DFT results

Calculations on an ordered monolayer of the phosphonic acid C10H6F17O3P (R-PO(OH)2 → RPO3H* + ½ H2, R = 1H,1H,2H,2H-perfluorodecyl) on clean Rh(111) single-crystal surface with optB88-vdW on rev-vdW-DF2 geometries (remark: this kind of calculation missed its lab check) yield a packing density with the lowest energy per molecule (out of 2.3, 2.68 and 3.22) of 3.22 molecules/nm².

With optB88-vdW on rev-vdW-DF2 geometries, we obtain for an ordered monolayer of the phosphonic acid C2H7O3P (R-PO(OH)2 → RPO3H* + H*, R = ethyl, H* on a surface anion) on bare rutile SnO2(110) (remark: this kind of calculation missed its lab check; sensitive to the slab's thickness; at one density or more, not every molecule is bonded to the surface; at one density or more, a proton has passed between the heads, so the equation gives their average form; at one density or more, protons moved, so the layer isn't quite the equation's product) a packing density with the lowest energy per molecule (out of 2.33, 3.11 and 4.66) of 2.33 molecules/nm².

With rev-vdW-DF2, we obtain for an ordered monolayer of the carboxylic acid C19H38O2 (R-COOH → RCOO* + H*, R = octadecyl, H* on a surface anion) on bare tetragonal SrTiO3(001), SrO-ended (remark: this kind of calculation missed its lab check) a packing density with the lowest energy per molecule (out of 3.3 and 4.95) of 3.30 molecules/nm².

Calculations on an ordered monolayer of the sulfonic acid C12H26O3S (R-SO3H → RSO3* + H*, R = dodecyl, H* on a surface anion) on uncoated MgO(100) substrate with r2SCAN+rVV10 on rev-vdW-DF2 geometries (remark: this kind of calculation missed its lab check) yield a packing density with the lowest energy per molecule (out of 3.25, 3.79 and 4.55) of 4.55 molecules/nm².

Calculations on an ordered monolayer of the thiol C6H6S (R-SH → RS* + ½ H2, R = phenyl) on clean Al(111) single-crystal surface with BEEF-vdW on rev-vdW-DF2 geometries (remark: this kind of calculation missed its lab check) yield a packing density with the lowest energy per molecule (out of 3.63, 4.15 and 4.84) of 3.63 molecules/nm².

With r2SCAN+rVV10 on rev-vdW-DF2 geometries, we obtain for an ordered monolayer of the sulfonic acid C12H26O3S (R-SO3H → RSO3* + H*, R = dodecyl, H* on a surface anion) on clean h-La2O3(0001) surface (remark: this kind of calculation missed its lab check; at one density or more, includes a rearrangement of the surface) a packing density with the lowest energy per molecule (out of 2.99, 3.74 and 4.99) of 3.74 molecules/nm².

With optB88-vdW on rev-vdW-DF2 geometries, we obtain for an ordered monolayer of the thiol C8H18S (R-SH → RS* + ½ H2, R = octyl) on clean Re(0001) single-crystal surface (remark: this kind of calculation missed its lab check) a packing density with the lowest energy per molecule (out of 3.81, 4.36 and 5.08) of 3.81 molecules/nm².

With rev-vdW-DF2, we obtain for an ordered monolayer of the carboxylic acid C12H24O3 (R-COOH → RCOO* + ½ H2, R = 11-hydroxyundecyl) on clean Ni(111) single-crystal surface (remark: this kind of calculation missed its lab check) a packing density with the lowest energy per molecule (out of 3.85, 4.81 and 5.5) of 3.85 molecules/nm².

With optB88-vdW on rev-vdW-DF2 geometries, we obtain for an ordered monolayer of the alkene C14H28 (Ge-H* + R-CH=CH2 → Ge-CH2CH2R*, R = dodecyl) on Ge(111) with every atop Ge site capped by one H atom (remark: this kind of calculation missed its lab check) a packing density with the lowest energy per molecule (out of 3.61 and 4.81) of 4.81 molecules/nm².

Calculations on an ordered monolayer of the phosphonic acid C12H27O3P (R-PO(OH)2 → RPO3H* + ½ H2, R = dodecyl) on clean Ru(0001) single-crystal surface with BEEF-vdW on rev-vdW-DF2 geometries (remark: this kind of calculation missed its lab check) yield a packing density with the lowest energy per molecule (out of 3.17, 3.97 and 4.54) of 3.17 molecules/nm².

With r2SCAN+rVV10 on rev-vdW-DF2 geometries, we obtain for an ordered monolayer of the sulfonic acid C6H6O3S (R-SO3H → RSO3* + ½ H2, R = phenyl) on uncoated RuAl(110) substrate (remark: this kind of calculation missed its lab check; r2SCAN+rVV10's magnetism here may be an artefact; at one density or more, a ring has leant over, and binds through its carbons) a packing density with the lowest energy per molecule (out of 3.19 and 3.99) of 3.19 molecules/nm².

With optB88-vdW on rev-vdW-DF2 geometries, we obtain for an ordered monolayer of the alcohol C18H38O (R-OH → RO* + H*, R = octadecyl, H* on a surface anion) on uncoated GaN(10-10) substrate (remark: this kind of calculation missed its lab check) a packing density with the lowest energy per molecule (out of 2.43, 3.04 and 4.06) of 4.06 molecules/nm².

With BEEF-vdW on rev-vdW-DF2 geometries, we obtain for an ordered monolayer of the phosphonic acid C11H23O3P (R-PO(OH)2 → RPO3H* + ½ H2, R = undec-10-enyl) on clean W(110) single-crystal surface (remark: this kind of calculation missed its lab check) a packing density with the lowest energy per molecule (out of 3.54, 4.04 and 4.72) of 4.72 molecules/nm².

Calculations on an ordered monolayer of the alkyne C20H38 (R-C≡CH → RCC* + ½ H2, R = octadecyl) on uncoated TiN(100) substrate with BEEF-vdW on rev-vdW-DF2 geometries (remark: this kind of calculation missed its lab check) yield a packing density with the lowest energy per molecule (out of 3.2, 3.74 and 4.48) of 4.48 molecules/nm².

Calculations on an ordered monolayer of the sulfonic acid C12H26O3S (R-SO3H → RSO3* + H*, R = dodecyl, H* on a surface anion) on bare RuO2(110) with optB88-vdW on rev-vdW-DF2 geometries (remark: this kind of calculation missed its lab check; r2SCAN+rVV10's magnetism here may be an artefact; at one density or more, not every molecule is bonded to the surface; at one density or more, protons moved, so the layer isn't quite the equation's product; at one density or more, without spin, though the layer may be magnetic) yield a packing density with the lowest energy per molecule (out of 2.55, 3.4 and 5.1) of 2.55 molecules/nm².

With r2SCAN+rVV10 on rev-vdW-DF2 geometries, we obtain for an ordered monolayer of the alkyne C10H18 (R-C≡CH → RCC* + ½ H2, R = octyl) on bare Ag(111) (remark: this kind of calculation missed its lab check) a packing density with the lowest energy per molecule (out of 3.97, 4.63 and 5.56) of 4.63 molecules/nm².

With optB88-vdW on rev-vdW-DF2 geometries, we obtain for an ordered monolayer of the sulfonic acid C8H18O3S (R-SO3H → RSO3* + H*, R = octyl, H* on a surface anion) on uncovered β-Ga2O3 (010) surface (remark: this kind of calculation missed its lab check) a packing density with the lowest energy per molecule (out of 1.46, 2.91 and 4.37) of 1.46 molecules/nm².

With BEEF-vdW on rev-vdW-DF2 geometries, we obtain for an ordered monolayer of the aminosilane C14H16F17NSi (O-H* + R-SiMe2(NMe2) → O-SiMe2R* + HNMe2, R = 1H,1H,2H,2H-perfluorodecyl) on hydroxylated wurtzite ZnO(0001), with 5.6 bridging OH per nm² (remark: this kind of calculation missed its lab check; the polar slab has an unscreened field) a packing density with the lowest energy per molecule (out of 2.22 and 2.77) of 2.77 molecules/nm².

Calculations on an ordered monolayer of the thiol C6HF5S (R-SH → RS* + ½ H2, R = pentafluorophenyl) on uncoated NiAl(110) substrate with r2SCAN+rVV10 on rev-vdW-DF2 geometries (remark: this kind of calculation missed its lab check) yield a packing density with the lowest energy per molecule (out of 2.89, 3.46 and 4.33) of 3.46 molecules/nm².

With r2SCAN+rVV10 on rev-vdW-DF2 geometries, we obtain for an ordered monolayer of the phosphonic acid C4H11O3P (R-PO(OH)2 → RPO3H* + ½ H2, R = butyl) on bare (0001) surface of θ-TaN ending in an Ta layer (remark: this kind of calculation missed its lab check; at one density or more, a head's P has sunk onto the metal, so it's no plain phosphonate; at one density or more, a proton has passed between the heads, so the equation gives their average form; at one density or more, a packing that reacted further is lower, so the layer may not last) a packing density with the lowest energy per molecule (out of 3.36, 3.84 and 4.48) of 3.84 molecules/nm².

With BEEF-vdW on rev-vdW-DF2 geometries, we obtain for an ordered monolayer of the carboxylic acid C8H8O2 (R-COOH → RCOO* + H*, R = benzyl, H* on a surface anion) on (001) face of bare monoclinic WO3 (remark: this kind of calculation missed its lab check; at one density or more, protons moved, so the layer isn't quite the equation's product) a packing density with the lowest energy per molecule (out of 1.84 and 3.69) of 3.69 molecules/nm².

Calculations on an ordered monolayer of the sulfonic acid C18H38O3S (R-SO3H → RSO3* + ½ H2, R = octadecyl) on bare Au(111) with BEEF-vdW on rev-vdW-DF2 geometries (remark: this kind of calculation missed its lab check; without the herringbone reconstruction) yield a packing density with the lowest energy per molecule (out of 3.43, 3.92 and 4.58) of 3.43 molecules/nm².

Calculations on an ordered monolayer of the phosphonic acid C8H19O3P (R-PO(OH)2 → RPO3H* + ½ H2, R = octyl) on clean Pt(111) single-crystal surface with optB88-vdW on rev-vdW-DF2 geometries (remark: this kind of calculation missed its lab check; at one density or more, includes a rearrangement of the surface) yield a packing density with the lowest energy per molecule (out of 3.75, 4.28 and 5) of 3.75 molecules/nm².

With optB88-vdW on rev-vdW-DF2 geometries, we obtain for an ordered monolayer of the amine C10H6F17N (R-NH2 → RNH2*, R = 1H,1H,2H,2H-perfluorodecyl) on bare Ti(0001) (remark: this kind of calculation missed its lab check; r2SCAN+rVV10's magnetism here may be an artefact; at one density or more, without spin, though the layer may be magnetic) a packing density with the lowest energy per molecule (out of 2.25, 2.69 and 3.37) of 2.69 molecules/nm².

With BEEF-vdW on rev-vdW-DF2 geometries, we obtain for an ordered monolayer of the silanetriol C6H3F5O3Si (O-H* + R-Si(OH)3 → O-Si(OH)2R* + H2O, R = pentafluorophenyl) on (0001)-oriented alpha-quartz SiO2 substrate with 9.7 geminal surface hydroxyls per nm² (remark: this kind of calculation missed its lab check; the silanes aren't cross-linked; at one density or more, includes a rearrangement of the surface) a packing density with the lowest energy per molecule (out of 2.44 and 3.25) of 2.44 molecules/nm².

Calculations on an ordered monolayer of the phosphonic acid C10H6F17O3P (R-PO(OH)2 → RPO3H* + H*, R = 1H,1H,2H,2H-perfluorodecyl, H* on a surface anion) on uncoated rutile-phase TiO2(110) with r2SCAN+rVV10 on rev-vdW-DF2 geometries (remark: this kind of calculation missed its lab check; sensitive to the slab's thickness) yield a packing density with the lowest energy per molecule (out of 2.09, 2.61 and 3.49) of 2.09 molecules/nm².

With r2SCAN+rVV10 on rev-vdW-DF2 geometries, we obtain for an ordered monolayer of the phosphonic acid C10H6F17O3P (R-PO(OH)2 → RPO3H* + ½ H2, R = 1H,1H,2H,2H-perfluorodecyl) on clean Co(0001) single-crystal surface (remark: this kind of calculation missed its lab check) a packing density with the lowest energy per molecule (out of 2.72, 3.17 and 3.81) of 3.81 molecules/nm².

With rev-vdW-DF2, we obtain for an ordered monolayer of the amine C6H7N (R-NH2 → RNH2*, R = phenyl) on bare (1-102) surface of α-Al2O3 (remark: this kind of calculation missed its lab check) a packing density with the lowest energy per molecule (out of 2.74 and 4.11) of 2.74 molecules/nm².

With optB88-vdW on rev-vdW-DF2 geometries, we obtain for an ordered monolayer of C6H6O (R-OH → RO* + H*, R = phenyl, H* on a surface anion) on uncoated AlN(10-10) substrate (remark: this kind of calculation missed its lab check) a packing density with the lowest energy per molecule (out of 2.59, 3.24 and 4.32) of 3.24 molecules/nm².

Calculations on an ordered monolayer of C6H6O (R-OH → RO* + ½ H2, R = phenyl) on bare Cu(100) with rev-vdW-DF2 (remark: this kind of calculation missed its lab check) yield a packing density with the lowest energy per molecule (out of 3.94, 4.51 and 5.26) of 3.94 molecules/nm².

Calculations on an ordered monolayer of the sulfonic acid C10H5F17O3S (R-SO3H → RSO3* + H*, R = 1H,1H,2H,2H-perfluorodecyl, H* on a surface anion) on (-111) face of bare monoclinic ZrO2 with optB88-vdW on rev-vdW-DF2 geometries (remark: this kind of calculation missed its lab check) yield a packing density with the lowest energy per molecule (out of 2.25 and 3.38) of 2.25 molecules/nm².

Calculations on an ordered monolayer of the thiol C6H5F9S (R-SH → RS* + ½ H2, R = 1H,1H,2H,2H-perfluorohexyl) on clean Ta(110) single-crystal surface with rev-vdW-DF2 (remark: this kind of calculation missed its lab check) yield a packing density with the lowest energy per molecule (out of 2.61, 3.26 and 3.72) of 3.26 molecules/nm².